Calculated properties

[r2SCAN] tetragonal Hf3NbZn12 [P4/mmm]: shear modulus = 48.8 GPa, Young's modulus = 129 GPa, Poisson ratio = 0.32, density = 9.35 g/cm³, hydrostatic bulk modulus = 118 GPa, universal anisotropy index = 2.9
[r2SCAN] hexagonal Nb2CoAl3 [P6_3/mmc]: bulk modulus = 163 GPa
[r2SCAN+U] monoclinic Sr2FeReO6 [C2/m]: mean Bader charge (Sr) = 1.64 e, mean Bader charge (Fe) = 1.57 e, mean Bader charge (Re) = 2.77 e, mean Bader charge (O) = -1.27 e
[r2SCAN] LaRhGe3 [I4mm]: states at the Fermi level = 0.31 per eV per atom
[r2SCAN] tetragonal CePaS4 [I4_1/amd]: nearest neighbours (Pa–S) = 2.79 Å, nearest neighbours (Ce–S) = 2.91 Å
[r2SCAN+rVV10] Rb4PaU3S12 [Im-3m]: electrons per atom (filled shells, U 5f) = 2.9, band centre from the valence band top (filled shells, U 5f) = -1.07 eV, electrons per atom (filled shells, S 3p) = 4.5, band centre from the valence band top (filled shells, S 3p) = -2.03 eV
[r2SCAN] ZrCuIn [P-62m]: nearest neighbours (Cu–In) = 2.61 Å, nearest neighbours (Zr–Cu) = 2.86 Å
[r2SCAN+U] Cs3UF7 [Cm]: volume = 23.9 Å³/atom
[r2SCAN] monoclinic Zr2PdSi2 [C2/m]: bulk modulus = 161 GPa
[HSE06] monoclinic AgPbBrCl2 [P2_1/m]: theoretical least direct gap = 3.31 eV, theoretical band gap with spin-orbit coupling = 3.08 eV, theoretical least direct gap with spin-orbit coupling = 3.08 eV
[r2SCAN+U] tetragonal Sr10CuFe4O20 [I4/m]: plasma frequency = 2.01 eV, rms Fermi velocity = 5.72 ×10⁵ m/s, resistivity times mean free path = 73.2 ×10⁻¹⁶ Ω m², lowest plasma frequency = 0.42 eV, highest plasma frequency = 2.45 eV, resistivity times mean free path along best axis = 50.0 ×10⁻¹⁶ Ω m²
[r2SCAN+rVV10] monoclinic CeCl3F [C2/m]: distance to the next valence band = 0.00 eV